Calculated properties

r²SCAN+rVV10 predicts that KCu2Cl4F (space group P-1, triclinic) has a density of 3.31 g/cm³, an energy above competing phases of 30 meV/atom and a cohesive energy of 3.29 eV/atom.